PBEsol gives ordered CdSn₀.₅Si₀.₅P₂ (space group I4̄) a conduction-band effective mass of 0.11 m₀.
r2SCAN predicts that Cs4Rb4Te3Se (space group I4mm) has a conduction-band effective mass of 0.33 m₀.
rMS-RPBEl predicts that AgCu₂InSe₄Ti (space group P4̄2m) has a conduction-band effective mass of 0.80 m₀.
HSEsol gives ordered ZnSn₀.₅Ge₀.₅As₂ (space group I4̄) a conduction-band effective mass of 0.04 m₀.
r2SCAN+rVV10 gives N₂OTaY (space group Pmc2₁) a conduction-band effective mass of 0.59 m₀.
r2SCAN predicts that ordered Mg₀.₅Cd₀.₂₅Hg₀.₂₅Se (space group Cm) has a conduction-band effective mass of 0.11 m₀.
PBEsol predicts that ordered In₀.₄Al₀.₂Ga₀.₄P₀.₈As₀.₂ (space group Cm) has a conduction-band effective mass of 0.09 m₀.
PBEsol predicts that Pb5SSe3Te (space group Cm) (remark: doubtful: the gap is so narrow that the bands may be inverted) has a conduction-band effective mass of 0.11 m₀.
r2SCAN gives Ba2Sr4TiO8 (space group I4/mmm) a conduction-band effective mass of 0.60 m₀.
r2SCAN+rVV10 gives NiSeSi (space group Pca2₁) (remark: doubtful: the gap is so narrow that the bands may be inverted) a conduction-band effective mass of 0.72 m₀.
r2SCAN+D3(BJ) gives ordered Bi₂S₀.₅Te₂Se₀.₅ (space group Cm) a conduction-band effective mass of 0.15 m₀.
HSE06 predicts that IrMnSiZr (space group F4̄3m) (remark: doubtful) has a conduction-band effective mass of 0.36 m₀.
r2SCAN gives ordered Cd₀.₂₅Mg₀.₃₇₅Hg₀.₁₂₅Zn₀.₂₅S (space group C2) a conduction-band effective mass of 0.21 m₀.
r2SCAN+rVV10 gives Ga₂In₄Se₃Te₃ (space group Cm) a conduction-band effective mass of 0.12 m₀.
MS0 predicts that a two-dimensional (2D) nanosheet of BrHIY (space group P3̄m1) (2 layers thick) has a conduction-band effective mass of 1.49 m₀.
HSE06 gives Cl₂F₂Fr₂Hg (space group I4/mmm) a conduction-band effective mass of 0.49 m₀.
r2SCAN+D3(BJ) predicts that HRhS₂ (space group Pmn2₁) has a conduction-band effective mass of 0.34 m₀.
PBEsol predicts that ordered Ga₀.₄Al₀.₆P₀.₄Sb₀.₆ (space group Cm) (remark: doubtful: the gap is so narrow that the bands may be inverted) has a conduction-band effective mass of 0.18 m₀.
rSCAN gives SSe₂Sr₃ (space group Immm) (remark: doubtful) a conduction-band effective mass of 0.40 m₀.
r2SCAN+D4 predicts that ordered CsK₀.₅Rb₀.₅As₃ (space group Fmm2) (remark: doubtful) has a conduction-band effective mass of 0.55 m₀.
PBEsol predicts that RbSr2BiO5 (space group Immm) has a conduction-band effective mass of 0.54 m₀.
BEEF-vdW predicts that ordered Mg₀.₂Cd₀.₈Se (space group I4̄) has a conduction-band effective mass of 0.10 m₀.
LDA gives CaO₂Pb₃Po₂ (space group Imma) a conduction-band effective mass of 0.26 m₀.
optB88-vdW predicts that ordered In₀.₃Ga₀.₅Al₀.₂P₀.₆As₀.₄ (space group C2) has a conduction-band effective mass of 0.08 m₀.
rVV10 gives a two-dimensional (2D) nanosheet of CI₂Y₂ (space group R3̄m) (2 layers thick) a conduction-band effective mass of 0.33 m₀.
LDA predicts that ISi₂Te₂ (space group P1̄) has a conduction-band effective mass of 0.72 m₀.
WC gives Al₂In₃N₂P₃ (space group Imm2) a conduction-band effective mass of 0.10 m₀.
r2SCAN+rVV10 predicts that Y2Ga2I5Cl3 (space group P1) (remark: doubtful) has a conduction-band effective mass of 1.24 m₀.
WC predicts that Ba₂Mg₃O₆Sr (space group C2) has a conduction-band effective mass of 0.38 m₀.
HSE06 gives Ag₂CdS₂Se₂Si (space group P1) a conduction-band effective mass of 0.18 m₀.
optB88-vdW gives Au₂HgO₄ (space group I4₁/a) a conduction-band effective mass of 0.33 m₀.
TASK predicts that AlInTe₃ (space group Cc) has a conduction-band effective mass of 0.30 m₀.